We ran HSE06-D3(BJ)//r2SCAN+rVV10 with a ωB97M-V cluster correction on the reaction SiH3* + H* → SiH2* + H2(g) (elimination from an adsorbed fragment; the group's H leaves with the other site's H) at two neighbouring top atoms (C-SiH3 and C-H) on 4H-SiC(000-1) passivated with hydrogen except at the sites involved (0.98 nm² supercell) (remark: not checked against measurements) and found that its E(separated products) − E(initial state) is 2.05 eV, its reaction energy (to the adsorbed products, before desorption) is 1.98 eV and its ΔE for desorption of the volatile product is 0.07 eV.

We ran r2SCAN+rVV10 on the etch step *InF + HF(g) → *InF-F + H (on 1 O) (HF splitting its H-F bond; once the site has reacted with 1 HF) on unpassivated surface of amorphous InGaZnO4 (at a site with one In that starts bonded to O at 1.98, O at 2.07, O at 2.15, O at 2.56 and F at 2.09 Å, 1.16 nm² cell) (remark: one patch of a glass that a learned potential made) and found that its calculated HOMO–LUMO gap of the thin slab before the step, including surface states is 1.75 eV and its calculated thin-slab energy gap with the products still on the surface, taking surface states into account is 1.87 eV.

When Ru(CH2CHCHCH2) adsorbed on Ru(10-15) is calculated with rev-vdW-DF2 (remark: this method missed its lab check), the reaction energy of formation from solid ruthenium, gaseous CH4 and gaseous H2 is 2.17 eV.

When a substitutional N impurity at the O site complexed with a substitutional N impurity at the O site in alpha-alumina (space group R-3c, rhombohedral) (charge +2, spin 1, about C1 symmetry, nucleus: N with 1 N at 1.28 Å and 3 Al at 1.94 to 2.25 Å, part of the defect and with the most spin) is calculated with HSE06 hybrid DFT, the isotropic ¹⁴N hfcc is 10.2 MHz, the ¹⁴N dipolar HFCC A_dip (A∥ = A_iso + 2A_dip) is -11.3 MHz, the quadrupolar coupling constant CQ for nitrogen-14 is -1.57 MHz, the ηQ is 0.84, the net spin within the atom's Voronoi cell is 0.805 electrons and the site-projected net spin of s character (PAW sphere) is 0.017 electrons.